* MnPdCu2 [P4/mmm]: DFT-r2SCAN nearest-neighbour bond length d(Mn–Cu) 2.65 Å, nearest-neighbour bond length d(Pd–Cu) 2.65 Å
* V6GaAs [Pm-3]: DFT-r2SCAN mean Bader effective charge Q_B of V 0.44 e, mean Bader effective charge Q_B of Ga -1.14 e, mean Bader effective charge Q_B of As -1.50 e
* Sc5ZrIn4 [P4/mmm]: DFT-r2SCAN mean atomic volume 23 Å³ per atom
* CdCr2SeS3 [Imm2]: DFT-r2SCAN S 3p orbital occupancy per atom 4.8, occupied S 3p band centre relative to the VBM -2.86 eV
* Cs2PaAt6 [Fm-3m]: r²SCAN+rVV10 largest magnetic moment from the spin density integrated over an atomic sphere 1.06 μ_B
* ZnBeTe2 [Cm]: r²SCAN+rVV10 average Bader volume of Zn 16.4 Å3, average Bader volume of Be 3.1 Å3, average Bader volume of Te 40.5 Å3
* KWSbO6 [Ima2]: DFT-r2SCAN enthalpy of formation -2.1 eV atom⁻¹
* Pr3Si2S8Br [C2/c]: r²SCAN shifted to the HSE06 gap (remark: 4f levels left out) E_onset (direct absorption, α = 1/μm) 3.91 eV, calculated offset of the absorption onset above the band gap 0.23 eV, E_onset (direct absorption, α = 10/μm) 4.22 eV, α at 589 nm (direct transitions only) 0.00 per μm, maximum theoretical PV efficiency for a 0.5-micrometer-thick absorber (direct absorption only) 0.1 %